DFT results

Crystal	Symmetry	Case	Theory	Result
rhombohedral Zr5C3As2 (01-12)	R-3m	-	PBEsol	E_vac − EF 4.16 eV
rhombohedral Mn2GaTaO6	R3	-	r²SCAN+U	V/N 10.9 Å³/atom
TiTaC2	P4/mmm	dilute Cl solute	r²SCAN	solution energy of Cl on the C site 0.41 eV; enthalpy of solution of Cl substituting for C at the solubility limit 2.70 eV; change in supercell volume on replacing one carbon atom with chlorine 10.7 Å^3
Mn7AuN2	P4/mmm	-	r²SCAN	enthalpy of formation -0.41 eV per atom
triclinic La3VSi6O18	P1	-	HSE06	calculated lowest direct bandgap 3.59 eV
tetragonal Nb4FeP (100)	P4/mcc	-	r²SCAN	E_vac − EF 4.12 eV
orthorhombic Sr11Lu24HgO48	Imm2	-	r²SCAN	V/N 14.0 Å³/atom
triclinic Ba7La16Cu4Pt4VO40	P1	-	HSE06	calculated energy gap 2.26 eV
tetragonal Cd4BeS5	I-4	-	HSE06	calculated lowest direct bandgap 2.60 eV; calculated band gap with SOC 2.57 eV
tetragonal Hg2SiS4	I-4	-	r²SCAN+rVV10	volumetric mass density 5.84 g cm⁻³; signed distance to the hull of all other phases (positive above) 7 meV/atom; atomization energy per atom 3.09 eV per atom
tetragonal Sr2Pt3CuSi4	P-4m2	-	r²SCAN	volumetric mass density 8.58 g cm⁻³; signed distance to the hull of all other phases (positive above) 21 meV/atom; atomization energy per atom 5.15 eV per atom; DOS(EF) 0.41 per eV per atom
rhombohedral Cd4ZnS5	R3m	germanium dopant on a sulfur site (Ge_S)	r²SCAN, against HSE06's band edges	position of the defect's donor level below E_CBM 1.15 eV; energy of the defect's acceptor level (E_VBM = 0) 1.46 eV; distance of the deepest charge transition level from the closer band edge 1.05 eV